Computed values

transition-state theory on optB88-vdW//r2SCAN+rVV10 gives (benzene)(1,3-cyclohexadiene)ruthenium adsorbed on a full inhibitor layer of butanethiol (bound by BuSH → C4H9S* + ½ H2; 5.6 per nm²), less one molecule per cell, on clean TiN(100) (surface cell area 1.78 nm², p = 10 Pa) (remark: not checked against measurements; the reference layer relaxed to a lower form; with estimated vibrations) a log10 of the equilibrium fractional coverage by the intact molecule, ignoring reactions (250 °C) of -7.1. transition-state theory on optB88-vdW//r2SCAN+rVV10 gives H2 adsorbed on a full inhibitor layer of diethyl sulfide (bound by Et2S → C2H5S* + C2H5*; 2.6 per nm²) on bare Mo(110) (1.54 nm² cell, gas at 10 Pa) (remark: r2SCAN+rVV10 missed its lab check on layers' densities and losses; the reference surface relaxed to a lower form) a log10 of the equilibrium fractional coverage by the intact molecule, ignoring reactions (250 °C) of -6.5. transition-state theory on optB88-vdW//r2SCAN+rVV10 gives bis(2,4-dimethylpentadienyl)ruthenium adsorbed on bare tungsten(110) (surface cell area 1.13 nm², p = 10 Pa) (remark: not checked against measurements; crowded by its periodic images; the adsorbed molecule has a nearly broken bond) a log10 of the equilibrium fractional coverage by the intact molecule, ignoring reactions (250 °C) of 0.0. transition-state theory on rev-vdW-DF2//r2SCAN+rVV10 predicts that dicarbonyl(cyclopentadienyl)(ethyl)ruthenium adsorbed on a full inhibitor layer of bis(dimethylamino)dimethylsilane (bound by SiMe2(NMe2)2 → SiC6H17N2* + ½ H2; 1.9 per nm²) on bare Ru(0001) (1.57 nm² cell, gas at 10 Pa) (remark: not checked against measurements; with estimated vibrations) has a log10 of the equilibrium fractional coverage by the intact molecule, ignoring reactions (250 °C) of -9.8. transition-state theory on HSE06-D3(BJ)//r2SCAN+rVV10 gives (2,4-dimethylpentadienyl)(ethylcyclopentadienyl)ruthenium adsorbed on a full inhibitor layer of (dimethylamino)trimethylsilane (bound by SiMe3(NMe2) + H* → SiC3H9* + C2H7N; 2.8 per nm²), less one molecule per cell, on amorphous SiO₂ with 4.1 OH/nm² (surface cell area 1.45 nm², p = 10 Pa) (remark: not checked against measurements; one patch of a glass that a learned potential made; the slab has a lower form; with estimated vibrations) a log10 of the equilibrium fractional coverage by the intact molecule, ignoring reactions (250 °C) of -7.5. transition-state theory on optB88-vdW//r2SCAN+rVV10 gives H2O adsorbed on a full inhibitor layer of trichloro(propyl)silane (bound by Si(nPr)Cl3 + H* → SiC3H7Cl2* + HCl; 2.5 per nm²) on amorphous HfO₂ with 6.7 OH/nm² (surface cell area 1.19 nm², p = 10 Pa) (remark: r2SCAN+rVV10 missed its lab check on layers' densities and losses; one patch of a glass that a learned potential made) a log10 of the equilibrium fractional coverage by the intact molecule, ignoring reactions (250 °C) of -5.4. transition-state theory on ωB97M-V//r2SCAN+rVV10 predicts that HfCl4 adsorbed on a full inhibitor layer of butanoic acid (bound by nPrCOOH + NH2* → C4H7O2* + NH3; 4.3 per nm²), less one molecule per cell, on amorphous Si₃N₄ surface with 4.3 NH₂ nm⁻² and 4.3 NH nm⁻² (surface cell area 1.16 nm², p = 10 Pa) (remark: not checked against measurements; one patch of a glass that a learned potential made; the slab has a lower form; with estimated vibrations) has a log10 of the equilibrium fractional coverage by the intact molecule, ignoring reactions (250 °C) of 0.0. transition-state theory on r2SCAN+rVV10 predicts that (cyclopentadienyl)tris(dimethylamido)hafnium adsorbed on a full inhibitor layer of pyridine (bound by pyridine → C5H4N* + ½ H2; 4.7 per nm²) on bare copper(111) (surface cell area 1.48 nm², p = 10 Pa) (remark: not checked against measurements; with estimated vibrations) has a log10 of the equilibrium fractional coverage by the intact molecule, ignoring reactions (250 °C) of -9.9. transition-state theory on HSE06-D3(BJ)//r2SCAN+rVV10 predicts that MoCl5 adsorbed on a full inhibitor layer of iodoethane (bound by EtI + H* → C2H5* + HI; 4.5 per nm²) on amorphous Al2O3 with 7.2 OH per nm² (1.11 nm² cell, gas at 10 Pa) (remark: not checked against measurements; one patch of a glass that a learned potential made; the slab has a lower form; with estimated vibrations) has a log10 of the equilibrium fractional coverage by the intact molecule, ignoring reactions (400 °C) of -6.4.